Calculated properties

crystal & case & functional & remark & ΔE of ligand uptake [eV] \\
\hline
fluorinated monoclinic HfO2(-111), with 18.3 F per nm² & reaction HfCl2* + F* + HCl(g) → HfCl3* + HF(g) at a top Hf atom (originally bonded to 6 F; already out on the surface, 6.3 Å from its lattice site), in a rebuilt form of the surface, 1.31 nm² cell & rev-vdW-DF2//r2SCAN+rVV10 & not checked against measurements; the surface has many rebuilt forms, and lower ones may exist; the surface is metastable, as it has a lower form & 0.27 \\